DFT results

fluorinated (010)-oriented beta-phase Ga2O3, fluorine areal density 11.6×10¹⁴ cm⁻², ligand transfer F* + SiHCl(CH3)2 → H* + SiFCl(CH3)2, which hands H to a top Ga atom (originally bonded to 3 F and 2 O), A = 1.37 nm² per surface cell
functional: rev-vdW-DF2//r2SCAN+rVV10
remark: r2SCAN+rVV10 missed its lab check on barriers; the surface is metastable, as it has a lower form
reaction barrier with respect to the adsorbed reactant: 0.49 eV
transition-state energy relative to the separated reactants: -0.37 eV
energy barrier of the back reaction from the adsorbed products: 0.98 eV
effective barrier including desorption, defined as the largest rise from any state to a later state: 0.74 eV

elementary step SiHF3* + * → SiHF2* + F* on C54-TiSi2(111) with Si termination
functional: rev-vdW-DF2
remark: this method missed its lab check; a lower path, on which other bonds change too, may exist
transition-state energy referenced to the vapor-phase reactant: 0.92 eV

Pca2_1 HfO2 (011) slab in vacuum (8 cation layers), polar c axis, 1 O adsorbed as peroxide per 37 Å² cell on each surface
functional: LDA on r2SCAN+rVV10 geometries
remark: not checked against measurements; includes the effect of the field from its faces' net charge; it may have no barrier to the lower form; rough, as the bare film leaves this phase; only metastable
peroxide formation energy per added O, referenced to the clean slab and O2 (negative = exothermic): 0.530 eV

reaction PH(O)(OCH2CH3)2 + H2O → CH3CH2OH + PH(O)(OH)(OCH2CH3) in aqueous solution, un-ionized molecules at 1 M in pure water, without explicit solvation
functional: ωB97M-V/C-PCM//B3LYP-D4
remark: checked against only a few measurements
Gibbs free energy change for the reaction at 25 °C: -5.0 kJ/mol

Mo-site Fe in free-standing 2H-MoS2 single layer
functional: rev-vdW-DF2
remark: such values missed their lab check
(2+/+) level relative to the valence band maximum: -0.45 eV
(2+/+) level's depth below the conduction band minimum: 2.18 eV
charge-state transition energy E(+2/+1) on the absolute vacuum scale: -6.61 eV
(+/0) level relative to the valence band maximum: 0.46 eV
(+/0) level's depth below the conduction band minimum: 1.26 eV
charge-state transition energy E(+1/0) on the absolute vacuum scale: -5.70 eV

InGaZnO4 (amorphous), Zn atom (with a share of the trapped electrons; neighbours O at 1.97 and 2.07 Å; H at 2.02 Å; nearest metal In at 2.75 Å; 1.91 Å from the defect) at an O vacancy holding one H (charge -1; as H on metal; the missing O was bonded to 1 Ga and 2 Zn; nearest metals Ga at 1.7 Å, Zn at 1.9 Å, Zn at 2.1 Å, Ga at 3.2 Å and Ga at 3.6 Å)
functional: LAK on r2SCAN geometries
remark: such values missed their lab check; a learned potential made the glass; it may ionize in a larger cell; metals trap two of the electrons, and in HSE06 such forms are almost never as stable as charge +1
⁶⁷Zn NQCC (C_Q): 25.6 MHz
asymmetry parameter of the nuclear quadrupole interaction: 0.81

CF2 on F-terminated wurtzite ZnO(10-10), 11.9 F per nm², coverage 0.75 per nm², reacted: split into CF (on O and Zn) and F (on Zn), 1 C-F bond opened
functional: ωB97M-V//r2SCAN+rVV10
remark: not checked against measurements; the surface is metastable, as it has a lower form; other products may be lower
reaction energy for chemisorption from the gas, with reaction at the surface (negative = exothermic): -2.25 eV

bimolecular gas-phase insertion step SiCl2 + SiBr4 → SiBr3SiBrCl2
functional: transition-state theory with Eckart tunneling on CCSD(T)//ωB97X-D3(BJ)
remark: the same calculation in ωB97M-V missed its lab check on rates; may be far slower at low pressure; its basis overbinds saddles with such heavy atoms, so the barrier is probably too low
log₁₀ of the second-order rate constant (cm³ molecule⁻¹ s⁻¹) in the infinite-pressure limit at 100 °C: -21.6
log₁₀ of the second-order rate constant (cm³ molecule⁻¹ s⁻¹) in the infinite-pressure limit at 200 °C: -20.2
log₁₀ of the second-order rate constant (cm³ molecule⁻¹ s⁻¹) in the infinite-pressure limit at 300 °C: -19.2
log₁₀ of the second-order rate constant (cm³ molecule⁻¹ s⁻¹) in the infinite-pressure limit at 400 °C: -18.6

silicon-I, osmium at an interstitial site, charge -1, spin 1/2, about D2d symmetry, nucleus: Si with 4 Si at 2.30 to 2.39 Å and 1 Os at 2.46 Å, 2.46 Å from the atom with the most spin, mean of 4 alike
functional: r2SCAN on HSE06 geometries
integrated spin magnetization in the atom's Voronoi volume: 0.082 electrons

gas-phase dissociative ionization e⁻ + B(tBu)Cl2 → B(tBu)Cl + Cl⁺ + 2 e⁻
functional: ωB97M-V//ωB97X-D3(BJ)
remark: not checked against measurements
thermochemical threshold at 0 K: 18.29 eV

pristine (100) face of TiN, ordered monolayer of the thiol C4H10S (R-SH → RS* + ½ H2, R = butyl), areal density 3.2 nm⁻², 2-molecule supercell
functional: r2SCAN+rVV10 on rev-vdW-DF2 geometries
remark: this kind of calculation missed its lab check; such changes were mostly too negative
work function change upon coating: 0.96 eV

iridium (space group Fm-3m, no. 225), substrate-free layer, 0.68 nm thick, parallel to the (110) plane, 5-atomic-layer slab, ordered O adsorption on the top side at a coverage of 9.5 × 10¹⁴ atoms/cm², conduction along [1-10] at 300 K
functional: DFT (r2SCAN)
remark: not checked against measurements
G_ball/W: 10.2 G₀/nm
conductance per unit cross-section in the ballistic limit: 1.16 ×10¹⁵ S/m²
ballistic G/A as a fraction of the bulk value: 0.580
relative conductivity σ/σ_bulk (constant-τ approximation, same τ for both): 0.349

an isolated pair of neutral Be and Ir atoms, lowest electronic state found, the interaction energy over the bare nuclei's repulsion
functional: scalar-relativistic r2SCAN
remark: not checked against measurements
screening function φ(0.15 Å): 0.303
screening function φ(0.2 Å): 0.223
screening function φ(0.25 Å): 0.170
screening function φ(0.3 Å): 0.134
screening function φ(0.35 Å): 0.106
screening function φ(0.4 Å): 0.0848

bimolecular gas-phase exchange NbCl5 + Al(CH3)3 → Nb(CH3)Cl4 + Al(CH3)2Cl
functional: ωB97M-V//ωB97X-D3(BJ)
remark: not checked against measurements
ΔH_TS (298 K, singlet, step 2 of 2, vs. separated reactants): -72.4 kJ/mol

amorphous In-Ga mixed oxide with a molar In-to-Ga ratio of 1:1, O atom (bonded to 3 Ga; 2.70 Å from the defect) at an O vacancy holding two H (charge 0; as two H on metals; the missing O was bonded to 1 In and 2 Ga; nearest metals Ga at 1.9 Å, Ga at 2.0 Å, In at 2.2 Å, In at 3.2 Å and Ga at 3.2 Å)
functional: DFT (r2SCAN)
remark: not checked against measurements; a learned potential made the glass; with the core hole its sign may differ
O 1s XPS binding energy shift (initial-state approximation) referenced to the mean of all O sites in the defect-free film: -0.23 eV
initial-state oxygen 1s core-electron binding energy minus that of the same atom without the defect: 0.00 eV

gaseous Al(SiClF2)(CH3)2
functional: ωB97X-D3(BJ)
magnitude of the dipole moment: 3.55 D